chromium platinum telluride CrPtTe$_{4}$ (#10) by r2SCAN meta-GGA => net magnetic moment μ 0.46 Bohr magnetons per atom